First-principles data

Q: What does DFT-r2SCAN give for neutral Co_Si in tetragonal Mn2CoSi [I4/mmm, no. 139] (32-atom cell)?
A: The average outward breathing displacement of the defect's nearest neighbours is 0.027 Å and the maximum host-atom displacement is 0.061 Å.

Task: estimate the DFT-r2SCAN result for a neutral V vacancy in VO [P4/nmm] (32-atom cell) (remark: doubtful).
Answer: average outward breathing displacement of the defect's nearest neighbours 0.018 Å and maximum host-atom displacement 0.564 Å

Q: What does DFT-r2SCAN give for neutral V_Mg (site 2 of 2) in monoclinic Mg2Cd3ZnTe6 [Cm, no. 8] (36-atom cell)?
A: The average outward breathing displacement of the defect's nearest neighbours is -0.159 Å and the maximum host-atom displacement is 0.261 Å.

Q: What does DFT-PBEsol give for neutral V_Co (next to 2 Co and 6 Fe) in rhombohedral Fe3Co4 [R3m, no. 160] (28-atom cell)?
A: The average outward breathing displacement of the defect's nearest neighbours is -0.070 Å and the maximum host-atom displacement is 0.095 Å.

Q: What does DFT-r2SCAN give for neutral V_Al (site 3 of 3) in trigonal Nb2MoAl3N6 [P3m1, no. 156] (48-atom cell)?
A: The average outward breathing displacement of the defect's nearest neighbours is 0.150 Å and the maximum host-atom displacement is 0.349 Å.

Q: What does r²SCAN+D3(BJ) give for neutral V_Se (site 4 of 4) in trigonal Pt5S5Se4Te [P3m1, no. 156] (45-atom cell)?
A: The average outward breathing displacement of the defect's nearest neighbours is -0.027 Å and the maximum host-atom displacement is 0.133 Å.

Task: estimate the DFT-r2SCAN result for neutral V_F (3-fold site) in orthorhombic AgNi2GaF8 [Cmmm, no. 65] (24-atom cell).
Answer: average outward breathing displacement of the defect's nearest neighbours 0.084 Å and maximum host-atom displacement 0.211 Å

Q: What does DFT-r2SCAN give for neutral V_Ru (next to 4 Nb and 8 Ru) in tetragonal TiNbRu6 [P4/mmm, no. 123] (32-atom cell)?
A: The average outward breathing displacement of the defect's nearest neighbours is -0.016 Å and the maximum host-atom displacement is 0.042 Å.

Q: What does DFT-r2SCAN give for neutral Ge_Ta in cubic Ta6AlGe [Pm-3, no. 200] (32-atom cell)?
A: The average outward breathing displacement of the defect's nearest neighbours is 0.042 Å and the maximum host-atom displacement is 0.133 Å.

Task: estimate the DFT-HSE06 result for a neutral Sn vacancy in SnAl2O4 [Ama2] (42-atom cell).
Answer: average outward breathing displacement of the defect's nearest neighbours 0.424 Å and maximum host-atom displacement 1.212 Å

Q: What does DFT-r2SCAN give for neutral V_Al in tetragonal Hf2NbAl [P4/mmm, no. 123] (32-atom cell)?
A: The average outward breathing displacement of the defect's nearest neighbours is 0.036 Å and the maximum host-atom displacement is 0.166 Å.

Q: What does DFT-r2SCAN give for neutral V_La (14-fold site) in orthorhombic Mg3La4 [Cmmm, no. 65] (28-atom cell)?
A: The average outward breathing displacement of the defect's nearest neighbours is -1.559 Å and the maximum host-atom displacement is 1.559 Å.

Q: What does DFT-PBEsol give for a neutral Mg-on-Sc antisite (14-fold site) in MgSc3Au2 [P4/mmm] (54-atom cell)?
A: The average outward breathing displacement of the defect's nearest neighbours is 0.024 Å and the maximum host-atom displacement is 0.099 Å.

Q: What does DFT-r2SCAN give for neutral v_V (4-fold site) in orthorhombic V4C3 [Cmmm, no. 65] (28-atom cell)?
A: The average outward breathing displacement of the defect's nearest neighbours is 0.037 Å and the maximum host-atom displacement is 0.083 Å.

Q: What does DFT-r2SCAN give for a neutral Ca-on-Th antisite in CaThI6 [R-3] (32-atom cell)?
A: The average outward breathing displacement of the defect's nearest neighbours is 0.050 Å and the maximum host-atom displacement is 0.101 Å.

Task: estimate the DFT-r2SCAN result for neutral V_S (site 1 of 4) in trigonal Cd3Hg3S4Te2 [P3m1, no. 156] (48-atom cell).
Answer: average outward breathing displacement of the defect's nearest neighbours -0.264 Å and maximum host-atom displacement 0.850 Å

Q: What does DFT-r2SCAN give for neutral V_Ir (next to 5 Al, 4 Cu, 2 Ir and 1 Mo) in monoclinic MoIr4Cu3Al4 [C2, no. 5] (36-atom cell)?
A: The average outward breathing displacement of the defect's nearest neighbours is -0.017 Å and the maximum host-atom displacement is 0.131 Å.

Q: What does DFT-r2SCAN give for neutral v_Se (next to 1 Fe, 1 Ga and 2 V) in rhombohedral V3FeGaSe8 [R3m, no. 160] (26-atom cell)?
A: The average outward breathing displacement of the defect's nearest neighbours is 0.026 Å and the maximum host-atom displacement is 0.380 Å.

Task: estimate the DFT-r2SCAN result for neutral V_Nb (site 1 of 2) in rhombohedral Nb2GaC [R3m, no. 160] (28-atom cell).
Answer: average outward breathing displacement of the defect's nearest neighbours 0.015 Å and maximum host-atom displacement 0.114 Å

Q: What does DFT-PBEsol give for neutral Hg_S in tetragonal Cd2HgSTe2 [I-4m2, no. 119] (30-atom cell)?
A: The average outward breathing displacement of the defect's nearest neighbours is 0.228 Å and the maximum host-atom displacement is 0.329 Å.

Q: What does DFT-r2SCAN give for neutral V_Ca in tetragonal CaYPd6 [P4/mmm, no. 123] (32-atom cell)?
A: The average outward breathing displacement of the defect's nearest neighbours is -0.086 Å and the maximum host-atom displacement is 0.111 Å.

Q: What does DFT-r2SCAN give for neutral In_Ga (site 3 of 3) in trigonal In3Ga3AsSb5 [P3m1, no. 156] (36-atom cell)?
A: The average outward breathing displacement of the defect's nearest neighbours is 0.131 Å and the maximum host-atom displacement is 0.138 Å.

Q: What does DFT-r2SCAN give for neutral Ga_Sc (next to 2 Au and 5 Ga) in orthorhombic Sc4AuGa3 [Pmm2, no. 25] (32-atom cell)?
A: The average outward breathing displacement of the defect's nearest neighbours is -0.025 Å and the maximum host-atom displacement is 0.120 Å.

Task: estimate the DFT-PBEsol result for neutral V_Cd (site 3 of 7) in rhombohedral Cd7S4Se3 [R3m, no. 160] (42-atom cell).
Answer: average outward breathing displacement of the defect's nearest neighbours -0.119 Å and maximum host-atom displacement 0.322 Å